Simulation summary

amorphous 10:1:1 indium-gallium-zinc oxide, O atom (bonded to 4 In; 2.74 Å from the defect) at an O vacancy (charge 0; the missing O was bonded to 3 In; nearest metals In at 2.0 Å, In at 2.1 Å, In at 2.3 Å, In at 2.9 Å and Zn at 3.2 Å) / HSE06 on r2SCAN geometries (remark: such values missed their lab check; a learned potential made the glass; it may ionize in a larger cell) / nuclear quadrupole coupling constant C_Q of ¹⁷O 4.39 MHz
amorphous In-Zn-O with In:Zn = 5:1, O atom (bonded to 3 In; 2.25 Å from the defect) at interstitial H (charge -1; as a hydroxyl; nearest metals In at 2.4 Å, In at 2.7 Å, In at 2.7 Å, In at 2.7 Å and In at 2.8 Å) / LAK on r2SCAN geometries (remark: such values missed their lab check; a learned potential made the glass; it may ionize in a larger cell; metals trap two of the electrons, and in HSE06 such forms are almost never as stable as charge +1) / nuclear quadrupole coupling constant C_Q of ¹⁷O 5.22 MHz
InGaZnO4 in a low-density amorphous state at 5.53 g/cm³, O atom (bonded to 1 In, 1 Ga and 1 Zn at 1.83 to 2.14 Å), pristine, quenched model 8 / HSE06 on r2SCAN geometries (remark: such values missed their lab check; a learned potential made the glass) / nuclear quadrupole coupling constant C_Q of ¹⁷O 5.51 MHz
amorphous 1:2:1 indium-gallium-zinc oxide, O atom (bonded to 1 In, 1 Ga and 2 Zn; to 1 Ga and 2 Zn without the defect; 3.64 Å from the defect) at interstitial H (charge +1; as a hydroxyl; nearest metals Zn at 2.4 Å, In at 2.6 Å, In at 2.6 Å, Ga at 2.9 Å and Ga at 3.0 Å) / HSE06 on r2SCAN geometries (remark: such values missed their lab check; a learned potential made the glass) / nuclear quadrupole coupling constant C_Q of ¹⁷O 3.84 MHz
amorphous In-Ga-Zn oxide (In:Ga:Zn = 2:1:1), O atom (bonded to 4 In; 2.90 Å from the defect) at an O vacancy (charge 0; the missing O was bonded to 2 In and 1 Ga; nearest metals In at 1.6 Å, In at 1.8 Å, In at 2.7 Å, Ga at 2.8 Å and Ga at 3.4 Å) / LAK on r2SCAN geometries (remark: such values missed their lab check; a learned potential made the glass) / nuclear quadrupole coupling constant C_Q of ¹⁷O 3.41 MHz
amorphous 3:1:1 indium-gallium-zinc oxide, O atom (bonded to 2 In, 1 Ga and 1 Zn; 3.11 Å from the defect) at an O vacancy (charge 0; the missing O was bonded to 2 In and 2 Zn; nearest metals In at 1.7 Å, Zn at 2.1 Å, In at 2.2 Å, Zn at 2.6 Å and Ga at 3.2 Å) / r2SCAN (remark: such values missed their lab check; a learned potential made the glass) / nuclear quadrupole coupling constant C_Q of ¹⁷O 2.98 MHz / quadrupolar asymmetry parameter ηQ 0.28
amorphous In-Ga oxide (In:Ga = 1:5), O atom (bonded to 1 In and 2 Ga; 2.70 Å from the defect) at an O vacancy (charge +2; the missing O was bonded to 4 Ga; nearest metals Ga at 2.2 Å, Ga at 2.2 Å, Ga at 2.5 Å, Ga at 2.7 Å and Ga at 3.5 Å) / LAK on r2SCAN geometries (remark: such values missed their lab check; a learned potential made the glass) / nuclear quadrupole coupling constant C_Q of ¹⁷O 4.38 MHz
amorphous In-Ga-Zn oxide (In:Ga:Zn = 1:3:2), O atom (bonded to 1 In, 2 Ga and 1 Zn; to 1 In, 1 Ga and 2 Zn without the defect; 3.84 Å from the defect) at interstitial H (charge -1; as H on metal; nearest metals Ga at 1.6 Å, Ga at 2.4 Å, Zn at 2.4 Å, Ga at 2.8 Å and Zn at 2.9 Å) / HSE06 on r2SCAN geometries (remark: such values missed their lab check; a learned potential made the glass; usually not the lowest form at this charge; includes a lasting rearrangement of the glass) / nuclear quadrupole coupling constant C_Q of ¹⁷O -1.84 MHz
amorphous 5:1:3 indium-gallium-zinc oxide, O atom (bonded to 3 In and 1 Zn; 2.94 Å from the defect) at an O vacancy holding two H (charge +2; as one H on metal and a hydroxyl; the missing O was bonded to 2 In and 1 Zn; nearest metals In at 2.0 Å, In at 2.1 Å, Zn at 2.3 Å, In at 3.2 Å and Zn at 3.3 Å) / LAK on r2SCAN geometries (remark: such values missed their lab check; a learned potential made the glass) / nuclear quadrupole coupling constant C_Q of ¹⁷O 1.79 MHz
amorphous 1:3:6 indium-gallium-zinc oxide, O atom (bonded to 1 In and 3 Zn at 1.94 to 2.13 Å), pristine, quenched model 1 / r2SCAN with semicore states (remark: such values missed their lab check; a learned potential made the glass) / nuclear quadrupole coupling constant C_Q of ¹⁷O -1.92 MHz
amorphous In-Ga oxide (In:Ga = 3:1), O atom (bonded to 3 In; to 4 In without the defect; 3.39 Å from the defect) at an O vacancy holding one H (charge -1; as H on metal; the missing O was bonded to 3 In and 1 Ga; nearest metals In at 2.1 Å, Ga at 2.2 Å, In at 2.5 Å, In at 2.7 Å and In at 3.7 Å) / HSE06 on r2SCAN geometries (remark: such values missed their lab check; a learned potential made the glass; it may ionize in a larger cell; metals trap two of the electrons, and in HSE06 such forms are almost never as stable as charge +1) / nuclear quadrupole coupling constant C_Q of ¹⁷O 4.91 MHz
amorphous In-Zn-O with In:Zn = 1:3, O atom (bonded to 4 Zn; 3.99 Å from the defect) at an O vacancy holding two H (charge 0; as two H on metals; the missing O was bonded to 1 In and 3 Zn; nearest metals Zn at 2.1 Å, Zn at 2.1 Å, Zn at 2.3 Å, In at 2.3 Å and Zn at 3.2 Å) / r2SCAN (remark: such values missed their lab check; a learned potential made the glass) / nuclear quadrupole coupling constant C_Q of ¹⁷O 3.86 MHz / quadrupolar asymmetry parameter ηQ 0.76
amorphous 4:1:1 indium-gallium-zinc oxide, O atom (bonded to 2 In and 1 Ga; 3.84 Å from the defect) at an O vacancy holding one H (charge -1; as H on metal; the missing O was bonded to 2 In, 1 Ga and 1 Zn; nearest metals Zn at 1.8 Å, In at 1.8 Å, Zn at 2.5 Å, In at 2.7 Å and In at 3.5 Å) / HSE06 on r2SCAN geometries (remark: such values missed their lab check; a learned potential made the glass; it may ionize in a larger cell; metals trap two of the electrons, and in HSE06 such forms are almost never as stable as charge +1) / nuclear quadrupole coupling constant C_Q of ¹⁷O 5.09 MHz
amorphous In-Zn-O with In:Zn = 1:1, O atom (bonded to 2 In and 2 Zn at 1.90 to 2.29 Å), pristine, quenched model 2 / r2SCAN (remark: such values missed their lab check; a learned potential made the glass) / nuclear quadrupole coupling constant C_Q of ¹⁷O 2.73 MHz / quadrupolar asymmetry parameter ηQ 0.15
amorphous In-Ga oxide (In:Ga = 1:1), O atom (bonded to 3 In and 1 Ga; 3.12 Å from the defect) at an O vacancy (charge 0; the missing O was bonded to 1 In and 2 Ga; nearest metals Ga at 1.4 Å, Ga at 1.6 Å, In at 2.6 Å, In at 3.8 Å and In at 3.9 Å) / HSE06 on r2SCAN geometries (remark: such values missed their lab check; a learned potential made the glass) / nuclear quadrupole coupling constant C_Q of ¹⁷O 4.88 MHz
amorphous In-Ga-Zn oxide (In:Ga:Zn = 5:1:6), O atom (bonded to 2 In, 1 Ga and 1 Zn; 3.62 Å from the defect) at interstitial H (charge +1; as a hydroxyl; nearest metals Zn at 2.5 Å, Zn at 2.6 Å, In at 2.6 Å, In at 2.6 Å and In at 2.8 Å) / LAK on r2SCAN geometries (remark: such values missed their lab check; a learned potential made the glass; the sign means little, as η is near 1) / nuclear quadrupole coupling constant C_Q of ¹⁷O -2.13 MHz
amorphous 3:2:1 indium-gallium-zinc oxide, O atom (bonded to 2 In and 1 Ga; 3.22 Å from the defect) at interstitial H (charge -1; as a hydroxyl; nearest metals In at 2.6 Å, In at 2.7 Å, In at 2.9 Å, In at 2.9 Å and Ga at 3.2 Å) / r2SCAN (remark: such values missed their lab check; a learned potential made the glass; it may ionize in a larger cell; metals trap two of the electrons, and in HSE06 such forms are almost never as stable as charge +1) / nuclear quadrupole coupling constant C_Q of ¹⁷O 5.76 MHz / quadrupolar asymmetry parameter ηQ 0.51
amorphous Ga-Zn-O with Ga:Zn = 1:5, O atom (bonded to 4 Zn; 3.13 Å from the defect) at an O vacancy (charge 0; the missing O was bonded to 4 Zn; nearest metals Zn at 1.6 Å, Zn at 1.7 Å, Zn at 1.7 Å, Zn at 1.9 Å and Zn at 3.7 Å) / r2SCAN (remark: such values missed their lab check; a learned potential made the glass; the sign means little, as η is near 1) / nuclear quadrupole coupling constant C_Q of ¹⁷O -2.05 MHz / quadrupolar asymmetry parameter ηQ 0.91
amorphous In-Ga-O with In:Ga = 2:1, O atom (bonded to 3 In; 3.78 Å from the defect) at interstitial H (charge -1; as a hydroxyl; nearest metals Ga at 2.4 Å, In at 2.4 Å, Ga at 2.4 Å, In at 2.7 Å and Ga at 2.7 Å) / LAK on r2SCAN geometries (remark: such values missed their lab check; a learned potential made the glass; the structure isn't a minimum in HSE06; metals trap two of the electrons, and in HSE06 such forms are almost never as stable as charge +1) / nuclear quadrupole coupling constant C_Q of ¹⁷O 4.55 MHz
amorphous In-Ga-Zn oxide (In:Ga:Zn = 2:2:1), O atom (bonded to 3 In and 1 Zn at 1.96 to 2.18 Å), defect-free, quenched sample 8 / r2SCAN (remark: such values missed their lab check; a learned potential made the glass) / nuclear quadrupole coupling constant C_Q of ¹⁷O -1.16 MHz / quadrupolar asymmetry parameter ηQ 0.85
amorphous Ga-Zn oxide (Ga:Zn = 5:1), O atom (bonded to 2 Ga; to 3 Ga without the defect; 1.85 Å from the defect) at an O vacancy (charge +2; the missing O was bonded to 4 Ga; nearest metals Ga at 1.9 Å, Ga at 2.1 Å, Ga at 2.2 Å, Ga at 2.4 Å and Ga at 3.6 Å) / r2SCAN (remark: such values missed their lab check; a learned potential made the glass) / nuclear quadrupole coupling constant C_Q of ¹⁷O 4.93 MHz / quadrupolar asymmetry parameter ηQ 0.88
amorphous 1:1:2 indium-gallium-zinc oxide, O atom (bonded to 1 Ga and 2 Zn; to 1 Ga and 3 Zn without the defect; 3.43 Å from the defect) at an O vacancy (charge 0; the missing O was bonded to 1 In, 1 Ga and 2 Zn; nearest metals Zn at 1.6 Å, In at 1.9 Å, Zn at 2.3 Å, Ga at 2.5 Å and Zn at 3.2 Å) / HSE06 on r2SCAN geometries (remark: such values missed their lab check; a learned potential made the glass; it may ionize in a larger cell; includes a lasting rearrangement of the glass) / nuclear quadrupole coupling constant C_Q of ¹⁷O 4.26 MHz
amorphous In-Zn oxide (In:Zn = 1:2), O atom (bonded to 1 In and 3 Zn; 3.65 Å from the defect) at interstitial H (charge -1; as H on metal; nearest metals Zn at 1.7 Å, Zn at 1.7 Å, Zn at 1.8 Å, Zn at 2.8 Å and In at 3.2 Å) / LAK on r2SCAN geometries (remark: such values missed their lab check; a learned potential made the glass; it may ionize in a larger cell; usually not the lowest form at this charge) / nuclear quadrupole coupling constant C_Q of ¹⁷O -2.98 MHz
amorphous 3:1:2 indium-gallium-zinc oxide, O atom (bonded to 2 In and 2 Zn; 3.58 Å from the defect) at an O vacancy holding two H (charge +2; as one H on metal and a hydroxyl; the missing O was bonded to 2 In, 1 Ga and 1 Zn; nearest metals In at 2.0 Å, In at 2.2 Å, Ga at 2.2 Å, Zn at 2.9 Å and Ga at 3.4 Å) / HSE06 on r2SCAN geometries (remark: such values missed their lab check; a learned potential made the glass) / nuclear quadrupole coupling constant C_Q of ¹⁷O 2.91 MHz